| compound | symmetry | system | theory | remark | electron–phonon coupling strength (Huang–Rhys factor) in charge state +1, from the geometry of charge state 0 | ħω_eff, charge state q = +1, along the +1/0 configuration coordinate [meV] | ħω_eff, charge state q = 0, along the +1/0 configuration coordinate [meV] |
|---|---|---|---|---|---|---|---|
| α-Al2O3 | R-3c | interstitial H, net spin 0 μB at charge +1 and 1 μB at charge 0 | HSE06 | one charge is never the lowest (negative U); one vibration describes it poorly; such values missed their lab check | 27 | 164 | 73 |